DFT results

- cubic Zn7In16VO32 in P-43m, cubic: r2SCANh (remark: the magnetic order is undecided) maximum local moment m_max 1.54 Bohr magnetons, saturation magnetisation μ_0M_s 0.03 T
- trigonal BaCo2(PO4)2 in P-3, trigonal: r2SCAN+U maximum local moment m_max 2.50 Bohr magnetons, saturation magnetisation μ_0M_s 0.00 T, energy change from FM to the most stable non-FM ordering -2 meV per magnetic atom